Simulation summary

| compound | symmetry | functional | result |
|---|---|---|---|
| VB3 | Amm2 | r2SCAN meta-GGA | V 3d partial density of states at the Fermi level per eV per V atom 0.99; B 2p partial density of states at the Fermi level per eV per B atom 0.061 |
| Sc2IrGa | P4/mmm | r2SCAN meta-GGA | Sc 3d partial density of states at the Fermi level per eV per Sc atom 0.45; Ir 5d partial density of states at the Fermi level per eV per Ir atom 0.78; Ga 4s partial density of states at the Fermi level per eV per Ga atom 0.048; Ga 4p partial density of states at the Fermi level per eV per Ga atom 0.21 |
| In8SnBi2 | Immm | r2SCAN meta-GGA | In 5s partial density of states at the Fermi level per eV per In atom 0.12; In 5p partial density of states at the Fermi level per eV per In atom 0.25; Sn 5s partial density of states at the Fermi level per eV per Sn atom 0.057; Sn 5p partial density of states at the Fermi level per eV per Sn atom 0.41; Bi 6s partial density of states at the Fermi level per eV per Bi atom 0.038; Bi 6p partial density of states at the Fermi level per eV per Bi atom 0.35 |
| Mg6AlBi | Amm2 | r2SCAN meta-GGA | Al 3p partial density of states at the Fermi level per eV per Al atom 0.51; Bi 6s partial density of states at the Fermi level per eV per Bi atom 0.031; Bi 6p partial density of states at the Fermi level per eV per Bi atom 0.30 |